Formula & System & Theory & Remark & Result \\
\hline
N occupying the oxygen site in a-InGaZnO4 cooled from the melt at 270 K/ps & O site originally coordinated by two Zn (1.87, 1.98 Å) and two In (2.08, 2.22 Å), Fermi level at the CBM, relative to ½N2 and ½O2 & DD-PBE0 & a learned potential made the glass; not checked against measurements, and a related check on crystals missed; one site in one model; includes a lasting rearrangement of the glass & E^f (q = +1) 5.86 eV \\
O at an interstitial site in amorphous In-Ga-Zn oxide (In:Ga:Zn = 1:3:6 at. ratio) & at a site where it rests at charge 0 as a peroxide ion, with O bonded to Ga at 1.94 Å, Ga at 1.97 Å, Zn at 2.35 Å, and O bonded to Zn at 2.06 Å, Zn at 2.32 Å, Zn at 2.49 Å, Fermi level at the conduction band minimum, against ½O2 & DFT-r2SCAN & a learned potential made the glass; not checked against measurements, and a related check on crystals missed; a single hole may be bound too weakly; one site in one model; a lower form of another sort isn't counted; the holes would rather be in the valence band & E^f (q = -1) -0.04 eV \\
SiI adsorbed on tetragonal MoSi2(110) with mixed Mo/Si termination & - & rev-vdW-DF2 & this method missed its lab check & ΔE_f (vs. SiH4(g), HI(g), H2(g)) -1.94 eV \\
Ir(CH2CHCH2) adsorbed on Ir(211) & - & r2SCAN+rVV10//rev-vdW-DF2 & the same calculation in rev-vdW-DF2 missed its lab check & formation energy referenced to solid Ir and gas-phase CH4 and H2 1.59 eV \\